Computed values

Task: estimate the rev-vdW-DF2 result for the reaction Rh(C2H4)2(acac)* → Rh(C2H4)(acac)* + C2H4* on Rh(211) precovered with 7.3 CO per nm² (1.78 nm² cell, acac: acetylacetonate) (remark: the barrier may be far too high, as the path may not begin at the reactant's lowest pose; a lower path may have been missed; DFT didn't follow the whole path).
Answer: length of the breaking Rh-C bond in the transition state 3.02 Å, magnitude of the imaginary frequency at the transition state in the rigid-slab approximation 55 cm^-1, net Bader charge of the adsorbate at the transition state 0.22 e and ZPE correction to the forward barrier -0.07 eV